Calculated properties

* In2B2As3Sb (#8): PET-OMAD-S (machine-learned potential) bulk modulus 75 GPa
* BeLi2Si (#216): PET-OMAD-S (machine-learned potential) bulk modulus 65 GPa
* Ag5Pt2 (#12): PBEsol bulk modulus 156 GPa
* In2AgNi3Au2 (#21): SevenNet-0 (machine-learned potential) bulk modulus 126 GPa
* Nb5Ta (#65): r2SCAN bulk modulus 180 GPa
* CuTaZrHf (#139): PET-OMat-S (machine-learned potential) bulk modulus 128 GPa
* Mg2HfGe3O10 (Cm): PBEsol bulk modulus 163 GPa
* CdPb3Te4 (#123): PBEsol bulk modulus 46 GPa
* Pd2PtAg (#123): PBEsol bulk modulus 200 GPa
* GaCdIr2 (#123): PBEsol bulk modulus 209 GPa
* WRh6Sn (P4/mmm): PBEsol bulk modulus 264 GPa
* RuTi2Ta2 (#139): r2SCAN bulk modulus 176 GPa